{"formula": "wurtzite ZnO", "sg": "P63mc", "case": "Ru on Zn's site, charge +1, spin 5/2, about C3v symmetry, nucleus: Ru with 4 O at 2.04 to 2.05 Å, part of the defect and with the most spin", "xc": "HSE06", "net spin on the atom (in its Voronoi cell) [electrons]": 3.785, "net s spin on the atom (in its PAW sphere) [electrons]": 0.008, "net p spin on the atom (in its PAW sphere) [electrons]": 0.049, "net d spin on the atom (in its PAW sphere) [electrons]": 3.466, "net f spin on the atom (in its PAW sphere) [electrons]": 0.002}
{"formula": "amorphous In-Ga-Zn oxide (In:Ga:Zn = 4:1:1)", "case": "O atom (neighbours In at 2.05 Å (which has 6 O), In at 2.11 Å (6 O), In at 2.15 Å (6 O)), defect-free, quenched sample 4, 1 eV broadening, energy scale calibrated to ZnO's measured peak", "xc": "r2SCAN with half a core hole", "remark": "not checked against measurements; a learned potential made the glass", "peak cross-section of the O K-edge absorption (1st of 4 peaks) [Mb]": 0.76, "peak cross-section of the O K-edge absorption (2nd of 4 peaks) [Mb]": 0.87, "peak cross-section of the O K-edge absorption (3rd of 4 peaks) [Mb]": 0.97, "peak cross-section of the O K-edge absorption (4th of 4 peaks) [Mb]": 0.47}
{"formula": "Pd solute diffusion along the fcc-Au Σ7 (321)/[-111] symmetric tilt GB", "xc": "PBEsol", "remark": "the same calculation in r2SCAN missed its lab check; may depend on the cell's width", "migration barrier of the pair of substitutional Pd and a vacancy on Au sites (along [1-45]) [eV]": 0.81, "migration barrier of the Pd interstitial or interstitialcy (along [-111]) [eV]": 0.76}
{"formula": "slab model of the monoclinic HfO2 (-101) surface (P21/c, free-standing, 8 cation layers)", "case": "H2O adsorbed on both faces, 5 per 35 Å² on each", "xc": "PBEsol on r2SCAN+rVV10 geometries", "remark": "not checked against measurements", "energy relative to the bulk monoclinic (P21/c) phase and free H2O at 0 K [meV per cation]": -264.9}
{"formula": "Si-terminated PtSi(011) slab with Pt substituted at one Si site 3.1 Å below the surface", "case": "crystal axes b, a, c in order of increasing length", "xc": "r2SCAN+rVV10 on rescaled rev-vdW-DF2 geometries", "remark": "the same calculation in rev-vdW-DF2 missed its lab check on pure metals", "substitution energy (Pt taken from solid Pt, Si returned to solid Si) [eV]": 1.28, "segregation energy (from the like site 5.1 Å deep, negative if this site is favored) [eV]": 0.10}
{"formula": "gas-phase bond fission of RuBr4 yielding RuBr3 + Br", "xc": "B2GP-PLYP-D3(BJ)//ωB97X-D3(BJ)", "remark": "not checked against measurements", "bond dissociation energy at 0 K [eV]": 2.43}
{"formula": "amorphous In-Ga mixed oxide with a molar In-to-Ga ratio of 1:1", "case": "O atom (bonded to 1 In and 2 Ga; 3.70 Å from the defect) at interstitial H (charge +1; as a hydroxyl; nearest metals In at 2.7 Å, In at 2.7 Å, In at 2.9 Å, Ga at 2.9 Å and In at 3.0 Å)", "xc": "LAK on r2SCAN geometries", "remark": "such values missed their lab check; a learned potential made the glass", "quadrupole coupling C_Q of ¹⁷O [MHz]": 5.98}
{"formula": "fluorinated bixbyite Y2O3(111), with 9.3 F per nm²", "case": "surface Y atom (bonded to 4 O and 3 F; 1.3 Å below the surface's top heavy atom; one of 8 alike)", "xc": "PBEsol ΔSCF on r2SCAN+rVV10 geometries", "remark": "its lab check passed, but had no case like this; one of several forms of this termination; its calibration, in a metal, may not carry over; less sure for a transition metal in a compound", "core-level Y 3d5/2 binding energy (from the vacuum level, calibrated to one measured line) [eV]": 161.78}
{"formula": "clean (100) surface of TiN", "case": "bis(ethylcyclopentadienyl)ruthenium adsorbed on a full inhibitor layer of hexafluoroacetylacetone (enol) (bound by Hhfac → C5HO2F6* + ½ H2; 2.8 per nm²), 1.78 nm² surface unit cell, gas-phase pressure of 10 Pa", "xc": "transition-state theory on rev-vdW-DF2//r2SCAN+rVV10", "remark": "not checked against measurements; its electronic state is in doubt; with estimated vibrations", "log10 of the equilibrium fractional coverage by the intact molecule, ignoring reactions (250 °C)": -10.3}
{"formula": "Mn migration along the Ti-terminated Cu(111)/TiN(111) coincidence interface", "case": "4:3 supercell match, relative rotation 30°, with the strain (-2.4% and -2.4%) applied to TiN", "xc": "RPBE", "remark": "the same calculation in r2SCAN missed its lab check; an idealized interface; may depend on the cell's width", "energy of the Mn interstitial or interstitialcy above the most stable state of Mn there [eV]": 0.67}
{"formula": "TaF2(NH2)⁺ formation from gaseous TaF3(NH2)⁺ by neutral loss of F", "xc": "ωB97M-V//ωB97X-D3(BJ)", "remark": "not checked against measurements", "dissociation energy at 0 K [eV]": 6.13}
{"formula": "gas-phase dissociative electron attachment e⁻ + WF5(OSiMe3) → WF5⁻ + OSiMe3", "xc": "ωB97M-V//ωB97X-D3(BJ)", "remark": "not checked against measurements", "thermochemical threshold energy at 0 K [eV]": 2.21}
{"formula": "amorphous SiO2 with 4.1 Si-CH3 per nm²", "case": "etch step (*O)2Si(CH3)2 + HF(g) + HF(g) → (*O)SiF(CH3)2 + *OH + HF(g) (HF breaking the Si-O back bond, with a second HF as the proton's relay), at the Si that starts bonded to O at 1.64, O at 1.65, C at 1.84 and C at 1.85 Å, whose 1.65 Å bond breaks, 1.45 nm² cell", "xc": "r2SCAN+rVV10", "remark": "not checked against measurements; a better way to the gas may need less; may include the release of crowding strain; one patch of a glass that a learned potential made; one site of one small amorphous model", "desorption energy of the gaseous product [eV]": 0.24}
{"formula": "bare W(110) surface", "case": "reaction HfCp(NMe2)3 → Hf(C5H5)(NMe2)2* + NMe2* (HfCp(NMe2)3 = (cyclopentadienyl)tris(dimethylamido)hafnium) at a full inhibitor layer of hexanethiol (bound by HexSH → C6H13S* + ½ H2; 6.1 per nm²), less one molecule per cell,, surface cell area 1.48 nm²", "xc": "optB88-vdW//r2SCAN+rVV10", "remark": "not checked against measurements; from a constrained structure, not a true saddle; the inhibitors move aside, over an unknown barrier; the reference layer relaxed to a lower form", "transition-state energy (relative to the separated reactants) [eV]": 8.70, "activation barrier (from the adsorbed state) [eV]": 9.74, "shift of the transition-state energy by the inhibitor (inhibited less uninhibited surface, each at its best site) [eV]": 10.94}
{"formula": "gas-phase bond fission of CHBrI2 yielding CHBrI + I", "xc": "PBE0-D3(BJ)//ωB97X-D3(BJ)", "remark": "not checked against measurements", "bond dissociation energy at 0 K [eV]": 1.86}
{"formula": "zinc blende AlN with B on 4.17% of the cation sites", "case": "stress-free, one quasi-random Al46B2N48 cell", "xc": "LDA", "remark": "not checked against measurements", "energy relative to the wurtzite phase [meV per formula unit]": 43.4}
{"formula": "cubic SiC (3C, F-43m) doped with 7.6×10²⁰ cm⁻³ Bi (1.56% of the C sites)", "case": "neutral dopants arranged periodically, fixed undoped r2SCAN cell, without spin-orbit interaction", "xc": "LAK on r2SCAN geometries", "remark": "not checked against measurements", "shift on doping of the lowest level into which the conduction band edge splits [eV]": -0.486, "spectral weight of the lowest level into which the conduction band edge splits [%]": 31, "shift on doping of the second-lowest level into which the conduction band edge splits [eV]": 0.047, "spectral weight of the second-lowest level into which the conduction band edge splits [%]": 65}
{"formula": "W_Mo+V_Se defect complex in free-standing 2H-MoSe2 single layer", "xc": "dielectric-dependent range-separated hybrid r2SCAN", "remark": "such values missed their lab check", "transition level above valence band (0/-1) [eV]": 1.76, "transition level below conduction band (0/-1) [eV]": 0.68, "transition level relative to the vacuum level (0/-1) [eV]": -4.23}
{"formula": "initially clean monoclinic ZrO2(-111) with 1.5 HBr per nm² adsorbed", "case": "1.33 nm² supercell", "xc": "r2SCAN+rVV10", "remark": "from a provisional projection", "mean H-O ICOHP (added H bonded to 1 O) [eV]": -9.22, "mean H-O bond order ICOBI (added H bonded to 1 O)": 0.78}
{"formula": "OH adsorbed on H-terminated Si(100)-(2×1) with one H per dimer atom", "case": "not dissociated, surface concentration 0.85E14 cm-2", "xc": "r2SCAN+rVV10", "remark": "a bond of the surface opens", "deformation energy of the surface [eV]": 2.18, "deformation energy of the adsorbate [eV]": 0.01, "interaction energy of the deformed adsorbate and surface [eV]": -4.76, "nonlocal dispersion term of the adsorption energy [eV]": -0.09, "zero-point energy change on adsorption [eV]": 0.13, "highest harmonic wavenumber of the adsorbate [cm-1]": 3835}
{"formula": "amorphous InGaZnO4 surface with OH at an areal density of 6.9 nm⁻²", "case": "surface Ga atom (bonded to H and 3 O; 1.0 Å below the adsorbate-free surface's top heavy atom) beside reacted SiH(NMe2)3 (split into C6H18N3Si (on O) and H (on Ga)), surface coverage 0.86 nm⁻²", "xc": "HSE06 ΔSCF on r2SCAN+rVV10 geometries", "remark": "its lab check passed, but had no case like this; one small patch, and a learned potential made the glass; the surface is metastable, as it has a lower form; other products may be lower", "core-level Ga 2p3/2 binding-energy shift (relative to the substrate's own line) [eV]": 0.20}
{"formula": "amorphous-phase MgSiO3", "case": "one H2 molecule, within a ring of 2 Mg, 2 Si and 4 O at a single cell's bottleneck, centred 1.8 Å from the nearest atom of the undeformed glass, tightest contact 1.86 Å between H and Mg", "xc": "transition-state theory on r2SCAN+rVV10", "remark": "not checked against measurements; a learned potential made the glass; a lower path may be missing; uncertain by an order of magnitude or more; a real film may be far more permeable", "log10 of the permeability in mol/(m s Pa) (that cell's, dilute gas, 25 °C)": -41.1, "log10 of the permeability in mol/(m s Pa) (that cell's, dilute gas, 200 °C)": -31.0, "log10 of the permeability in mol/(m s Pa) (that cell's, dilute gas, 400 °C)": -25.9, "log10 of the permeability in mol/(m s Pa) (that cell's, dilute gas, 900 °C)": -20.7}
{"formula": "gas-phase insertion pathway from HfI4 + SiCl2 to Hf(SiCl2I)I3", "xc": "ωB97X-D3(BJ)", "remark": "the bond is only partly broken in the product", "Hf-I distance (broken bond, in the product) [Å]": 2.83, "Hf-I Mayer bond order (broken bond, in the product)": 0.69, "Hf-Si distance (new bond in the product) [Å]": 2.67, "Hf-Si Mayer bond order (new bond in the product)": 0.67, "Si-I distance (new bond in the product) [Å]": 2.62, "Si-I Mayer bond order (new bond in the product)": 0.74}
{"formula": "zinc-blende carborundum", "case": "point defect B_Si, charge -1, defect conc. 1E20 cm-3, w/o free-carrier scattering", "xc": "PBEsol (partly with r2SCAN force constants) + T-matrix and Boltzmann transport", "remark": "the same calculation in r2SCAN missed its lab check on dopants that give free carriers; the defect's scattering is probably a little low", "mean phonon-defect scattering rate from the force-constant change alone (2 THz) [ns⁻¹]": 0.0038, "mean phonon-defect scattering rate from the force-constant change alone (3 THz) [ns⁻¹]": 0.028, "mean phonon-defect scattering rate from the force-constant change alone (4 THz) [ns⁻¹]": 0.14, "mean phonon-defect scattering rate from the force-constant change alone (6 THz) [ns⁻¹]": 1.1, "mean phonon-defect scattering rate from the force-constant change alone (8 THz) [ns⁻¹]": 6.3, "mean phonon-defect scattering rate from the force-constant change alone (12 THz) [ns⁻¹]": 25}
{"formula": "polar orthorhombic (Pca21) ZrO2 with Mg on 3.12% of the cation sites and compensating vacancies on 1.56% of the O sites", "case": "(111) film at 0% biaxial strain, one quasi-random Zr31MgO63 cell, single domain, axis 1 the long one and 3 along the polarization as counted from fluorite", "xc": "r2SCAN+rVV10", "clamped-ion piezoelectric constant e33 [C/m²]": 0.62, "internal-strain part of the piezoelectric constant e33 [C/m²]": -2.11, "clamped-ion elastic constant C33 [GPa]": 417}
{"formula": "bare Mo(110) surface", "case": "MoCl5 adsorbed on a full inhibitor layer of isopropanol (bound by iPrOH → C3H7O* + ½ H2; 3.9 per nm²), surface cell area 1.54 nm²", "xc": "r2SCAN+rVV10", "remark": "not checked against measurements; the inhibitors move aside, over an unknown barrier", "molecular adsorption energy (negative if bound) [eV]": -4.96}
{"formula": "amorphous-phase Hf2Si2O5N2", "case": "reaction Hf-N + HF → Hf-F + H-N of one molecule with one Hf-N bond, at one 2.22 Å bond picked as typical, with the attacked Hf bonded to 3 O and 4 N, and the leaving N to 4 Hf at angles of 94°, 112° and 113° to the bond, in the product", "xc": "r2SCAN+rVV10", "remark": "a learned potential made the glass; other bonds change too; the molecule splits at another bond first; the attacked bond doesn't fully break", "Bader charge of the attacked Hf [e]": 2.59, "Bader charge of the leaving N [e]": -1.62, "Bader charge of the molecule's F [e]": -0.77, "Bader charge of the transferred H [e]": 0.42}
{"formula": "fluorinated β-Ga2O3(010), with 11.6 F per nm²", "case": "reaction Ga* + F* + H2(g) → GaH* + HF(g) at a top Ga atom (originally bonded to 3 F and 2 O), 1.37 nm² cell", "xc": "RPBE//r2SCAN+rVV10", "remark": "not checked against measurements; a state may be metastable; the surface is metastable, as it has a lower form", "reaction energy of the ligand's uptake [eV]": 0.16}
{"formula": "V_O near the m-HfO2(001)/a-SiO2 interface", "case": "d = 1.5 Å from interface 1 into m-HfO2", "xc": "HSE06", "remark": "one site in one model; one charge is only metastable; this method missed its lab check", "transition level above valence band of monoclinic HfO2 (-1/-2) [eV]": 5.89}
{"formula": "the gas-phase ion-pair formation e⁻ + ZrCl2(OiPr) → ZrCl2⁻ + OiPr⁺ (rearranged) + e⁻", "xc": "ωB97M-V//ωB97X-D3(BJ)", "remark": "not checked against measurements", "thermochemical threshold energy at 0 K [eV]": 9.34}
{"formula": "wurtzite aluminium nitride", "case": "point defect Al_i, charge +2, spin 1/2, about C3v symmetry, nucleus: N with 4 Al at 1.88 to 1.90 Å, 2.71 Å from the atom with the most spin, mean of 3 alike", "xc": "r2SCAN on HSE06 geometries", "remark": "this charge is never the stable one", "net spin on the atom (in its Voronoi cell) [electrons]": 0.085}
{"formula": "gas-phase dissociative ionization e⁻ + InMe(OH2) → In(OH2)⁺ + CH3 + 2 e⁻", "xc": "ωB97M-V//ωB97X-D3(BJ)", "remark": "not checked against measurements", "thermochemical threshold energy at 0 K [eV]": 7.36}